Simulation summary

## Ag<sub>2</sub>MgCl<sub>2</sub>Br<sub>2</sub> (space group Cmmm, No. 65)
DFT (PBEsol) results
formation energy: -1.0 eV per atom

## SrAg2Hg6 (space group Immm)
DFT (PBEsol) results
density: 11.46 g/cm³
mean distance to the nearest neighbour: 2.900 Å
lattice constant a: 3.930 Å
lattice constant b: 8.600 Å
lattice constant c: 12.91 Å
mean distance from the Ag site to its 10 nearest neighbours: 3.115 Å

## NiLiAs (space group F-43m, No. 216)
r2SCAN meta-GGA results
elastic constant C44: 35.83 GPa
Poisson's ratio (Hill average): 0.343
longitudinal speed of sound in a polycrystal: 5.051 km/s
transverse speed of sound in a polycrystal: 2.472 km/s
elastic Debye temperature: 342.7 K

## KInCl<sub>3</sub> (space group R3, No. 146)
DFT (PBEsol) results
static dielectric constant: 10